{"compound": "L10 CuNi", "space_group": "P4/mmm, No. 123", "system": "biaxial ε∥ = -1.6%, (001) plane", "method": "r²SCAN", "remark": "without LO-TO splitting", "maximum zone-center phonon frequency (no LO-TO splitting) [cm^-1]": 288}
{"compound": "NaZnCO3F", "space_group": "P-6m2", "method": "r²SCAN", "mass per unit volume [g/cc]": 3.550, "average nearest-neighbor distance [Å]": 1.626, "cell parameter a [Å]": 4.875, "c [Å]": 3.804, "Na-site bond length averaged over the 9 nearest neighbours [Å]": 2.565}